Simulation summary

We ran RPBE ΔSCF on r²SCAN+rVV10 geometries on a Cl atom (bonded to Si and Co of the surface) of reacted InCl3 (split into Cl2In (on Co and Si) and Cl (on Co and Si)) on adsorbate-free CoSi2(111) cut to expose an intact Si-Co-Si sandwich layer (surface concentration Γ = 0.91 nm⁻²) (remark: not checked against measurements; other products may be lower) and found that its Cl 2p3/2 XPS chemical shift referenced to Cl bonded to In in the free InCl3 molecule after addition of the adsorbate-free surface's work function is -1.97 eV.
We ran r²SCAN ΔSCF on r²SCAN+rVV10 geometries on a Cl atom (bonded to Ti; accepting an H bond from O; one of 4 alike) of intact adsorbed TiCl4 on hydroxylated alpha-phase Al2O3 (0001) with 15.3 × 10¹⁴ bridging OH groups per cm² (surface concentration Γ = 0.73 nm⁻²) (remark: not checked against measurements) and found that its ΔBE(Cl 2p3/2) vs. Cl bonded to Ti in TiCl4(g) is -4.17 eV, its initial-state Cl 2p3/2 chemical shift referenced to Ti-bonded Cl in the free TiCl4 molecule is -3.15 eV and its Cl 2p3/2 final-state shift (screening part only) vs. Ti-bonded Cl in TiCl4(g) is -1.02 eV.
When a Cl atom (in AlClHO; bonded to Al) of the adsorbed product of the step O-AlCl2* + H2O → O-AlCl(OH)* + HCl (earlier: AlCl3 monomer binds at O-H and loses Cl as HCl) on OH-terminated α-cristobalite SiO2(101) bearing 4.9 single Si–OH groups per square nanometer (surface concentration Γ = 0.61 nm⁻²) is calculated with r²SCAN ΔSCF on r²SCAN+rVV10 geometries (remark: not checked against measurements; the product may have lower forms), the ΔBE(Cl 2p3/2) vs. Cl bonded to Al in AlCl3(g) is -1.30 eV, the initial-state Cl 2p3/2 chemical shift referenced to Al-bonded Cl in the free AlCl3 molecule is -0.74 eV and the Cl 2p3/2 final-state shift (screening part only) vs. Al-bonded Cl in AlCl3(g) is -0.56 eV.
When a Cl atom (bonded to Ta; one of 5 alike) of intact adsorbed TaCl5 on Si(100)-(2×1) slab with one OH at the same end of every dimer in a row and one H at the opposite end (surface concentration Γ = 0.85 nm⁻²) is calculated with HSE06 ΔSCF on r²SCAN+rVV10 geometries (remark: not checked against measurements), the Cl 2p3/2 core-electron binding energy shift (ΔCEBE) from Cl attached to Ta by a bond of 2.27 Å in gaseous TaCl5 is -2.80 eV.
When a Cl atom (bonded to 3 Ir of the surface) of reacted ClF3 (split into Cl (on Ir) and 3 × F (on Ir)) on clean Ir(111) surface (surface concentration Γ = 0.98 nm⁻²) is calculated with PBEsol ΔSCF on r²SCAN+rVV10 geometries (remark: not checked against measurements; other products may be lower), the chlorine 2p3/2 core-electron binding energy shift (ΔCEBE) from Cl bonded to 3 F in gaseous ClF3, after addition of the work function of the surface without adsorbate is -8.03 eV.
When a Cl atom (bonded to Zr, and to Ru of the surface; one of 2 alike) of intact adsorbed ZrCl4 on clean Ru(0001) surface (surface concentration Γ = 0.99 nm⁻²) is calculated with r²SCAN ΔSCF on r²SCAN+rVV10 geometries (remark: not checked against measurements), the Cl 2p3/2 XPS chemical shift referenced to Cl bonded to Zr in the free ZrCl4 molecule after addition of the adsorbate-free surface's work function is -2.33 eV, the ΔBE_initial(Cl 2p3/2) vs. Cl bonded to Zr in ZrCl4(g), with Φ of the adsorbate-free surface added is 0.16 eV and the final-state contribution to the Cl 2p3/2 core-level shift relative to Cl bonded to Zr in gas-phase ZrCl4, with the work function of the adsorbate-free surface added is -2.49 eV.
We ran RPBE ΔSCF on r²SCAN+rVV10 geometries on a Cl atom (bonded to Si, and to Ni of the surface; one of 2 alike) of intact adsorbed SiCl4 on pristine (010) facet of Pnma NiSi (smallest lattice constant b) (surface concentration Γ = 0.89 nm⁻²) (remark: not checked against measurements; the thin slab distorts; the surface is metastable, as it has a lower form; at best metastable, as a reacted form is lower) and found that its Cl 2p3/2 XPS chemical shift referenced to Cl bonded to Si in the free SiCl4 molecule after addition of the adsorbate-free surface's work function is -3.61 eV.
When a Cl atom (bonded to Al and 2 Ru of the surface) of reacted AlCl3 (split into AlCl2 (on Ru) and Cl (on Al and Ru)) on pristine RuAl(110) (surface concentration Γ = 1.00 nm⁻²) is calculated with PBEsol ΔSCF on r²SCAN+rVV10 geometries (remark: not checked against measurements; other products may be lower), the Cl 2p3/2 XPS chemical shift referenced to Cl bonded to Al in the free AlCl3 molecule after addition of the adsorbate-free surface's work function is -2.69 eV.
When a Cl atom (bonded to Si) of intact adsorbed SiH2Cl2 on bare a-InGaZnO4 (surface concentration Γ = 0.86 nm⁻²) is calculated with PBEsol ΔSCF on r²SCAN+rVV10 geometries (remark: not checked against measurements; one small patch, and a learned potential made the glass; at best metastable, as a reacted form is lower), the ΔBE(Cl 2p3/2) vs. Cl bonded to Si in SiH2Cl2(g) is 0.12 eV.
When a Cl atom (in ClMoO2; bonded to Mo) of reacted MoO2Cl2 (split into ClMo (on Mo), 2 × O (on Mo) and Cl (on Mo)) on clean Mo(110) surface (surface concentration Γ = 0.89 nm⁻²) is calculated with RPBE ΔSCF on r²SCAN+rVV10 geometries (remark: not checked against measurements; other products may be lower; a charge-transfer final state, so the main line may lie higher), the Cl 2p3/2 XPS chemical shift referenced to Cl bonded to Mo in the free MoO2Cl2 molecule after addition of the adsorbate-free surface's work function is -4.13 eV.
When a Cl atom (bonded to 3 Cu of the surface; one of 2 alike) of reacted InCl3 (split into ClIn (on Cu) and 2 × Cl (on Cu)) on clean Cu(111) surface (surface concentration Γ = 1.14 nm⁻²) is calculated with RPBE ΔSCF on r²SCAN+rVV10 geometries (remark: not checked against measurements; other products may be lower), the Cl 2p3/2 XPS chemical shift referenced to Cl bonded to In in the free InCl3 molecule after addition of the adsorbate-free surface's work function is -2.89 eV.
We ran PBEsol ΔSCF on r²SCAN+rVV10 geometries on a Cl atom (bonded to Hf of the surface) of reacted SiCl4 (split into Cl3Si (on O) and Cl (on Hf)) on OH-terminated amorphous HfO2 (6.7 OH nm⁻²) (surface concentration Γ = 0.84 nm⁻²) (remark: not checked against measurements; one small patch, and a learned potential made the glass; other products may be lower) and found that its ΔBE(Cl 2p3/2) vs. Cl bonded to Si in SiCl4(g) is -4.47 eV.
We ran RPBE ΔSCF on r²SCAN+rVV10 geometries on a Cl atom (in C3H7ClSi; bonded to Si, and to Co of the surface) of reacted Si(nPr)Cl3 (split into C3H7ClSi (on Co) and 2 × Cl (on Co)) on bare Co(0001) (coverage 1.19 per nm²) (remark: not checked against measurements; other products may be lower) and found that its core-level Cl 2p3/2 binding-energy shift (relative to Cl bonded to Si in gaseous Si(nPr)Cl3, after adding the adsorbate-free surface's work function) is -2.47 eV.
When a Cl atom (in Cl3Si; bonded to Si) of reacted SiCl4 (split into Cl3Si (on O and Zr) and Cl (on Zr)) on bare, unpassivated (-111) surface of the monoclinic polymorph of ZrO2 (surface concentration Γ = 0.75 nm⁻²) is calculated with r²SCAN ΔSCF on r²SCAN+rVV10 geometries (remark: not checked against measurements; other products may be lower), the ΔBE(Cl 2p3/2) vs. Cl bonded to Si in SiCl4(g) is -1.06 eV, the initial-state Cl 2p3/2 chemical shift referenced to Si-bonded Cl in the free SiCl4 molecule is -0.04 eV and the Cl 2p3/2 final-state shift (screening part only) vs. Si-bonded Cl in SiCl4(g) is -1.02 eV.
When a Cl atom (bonded to Mo) of intact adsorbed MoO2Cl2 on bare AlN(10-10) (coverage 1.08 per nm²) is calculated with r²SCAN ΔSCF on r²SCAN+rVV10 geometries (remark: not checked against measurements; partly dissociated, with a bond stretched by over 18%; at best metastable, as a reacted form is lower; less sure, as electrons probably drifted into a level that the hole pulls down), the ΔBE(Cl 2p3/2) vs. Cl bonded to Mo in MoO2Cl2(g) is -2.44 eV and the Cl 2p3/2 final-state shift (screening part only) vs. Mo-bonded Cl in MoO2Cl2(g) is -1.54 eV.
We ran PBEsol ΔSCF on r²SCAN+rVV10 geometries on a Cl atom (bonded to Mo, and to Zn of the surface; Cl-Mo 2.48 Å, Cl-surface Zn 2.42 Å) of intact adsorbed MoO2Cl2 on ZnO(0001) (wurtzite, hydroxylated, 5.6 bridging OH/nm²) (surface concentration Γ = 0.92 nm⁻²) (remark: not checked against measurements; the slab has an unscreened polarization field; partly dissociated, with a bond stretched by over 18%; a bond of the surface opens) and found that its ΔBE(Cl 2p3/2) vs. Cl bonded to Mo in MoO2Cl2(g) is -4.12 eV.
When a Cl atom (bonded to Zr, and to Ti of the surface; one of 4 alike) of intact adsorbed ZrCl4 on pristine TiN(100) (surface concentration Γ = 0.86 nm⁻²) is calculated with PBEsol ΔSCF on r²SCAN+rVV10 geometries (remark: not checked against measurements), the Cl 2p3/2 XPS chemical shift referenced to Cl bonded to Zr in the free ZrCl4 molecule after addition of the adsorbate-free surface's work function is -3.72 eV.
When a Cl atom (bonded to Ge of the surface) of reacted Cl2 (split into Cl (on Ge) and Cl (on Si)) on H/Si0.5Ge0.5(100)-(2×1) with two H per dimer, one on each atom (surface concentration Γ = 0.82 nm⁻²) is calculated with PBEsol ΔSCF on r²SCAN+rVV10 geometries (remark: not checked against measurements; one random arrangement of the alloy; other products may be lower), the Cl 2p3/2 BE shift (reference: Cl attached to Cl in Cl2 vapor) is -4.64 eV.
When a Cl atom (bonded to Al; accepting an H bond from N; one of 2 alike) of intact adsorbed AlMeCl2 on NH2- and NH-covered beta-phase Si3N4(0001) (6.0 and 6.0 per nm², respectively) (surface concentration Γ = 0.67 nm⁻²) is calculated with r²SCAN ΔSCF on r²SCAN+rVV10 geometries (remark: not checked against measurements), the core-level Cl 2p3/2 binding-energy shift (relative to Cl bonded to Al in gaseous AlMeCl2) is -2.98 eV, the initial-state part of the Cl 2p3/2 shift (relative to Cl bonded to Al in gaseous AlMeCl2) is -1.94 eV and the final-state (screening) part of the Cl 2p3/2 shift (relative to Cl bonded to Al in gaseous AlMeCl2) is -1.04 eV.
We ran r²SCAN ΔSCF on r²SCAN+rVV10 geometries on a Cl atom (bonded to Al of the surface) of the adsorbed product of the step MoO2Cl2 → MoO2Cl* + Cl* on bare Al(111) (coverage 0.91 per nm²) (remark: not checked against measurements; not fully relaxed in its magnetic state; the product may have lower forms) and found that its Cl 2p3/2 XPS chemical shift referenced to Cl bonded to Mo in the free MoO2Cl2 molecule after addition of the adsorbate-free surface's work function is -4.30 eV, its ΔBE_initial(Cl 2p3/2) vs. Cl bonded to Mo in MoO2Cl2(g), with Φ of the adsorbate-free surface added is -1.99 eV and its final-state contribution to the Cl 2p3/2 core-level shift relative to Cl bonded to Mo in gas-phase MoO2Cl2, with the work function of the adsorbate-free surface added is -2.31 eV.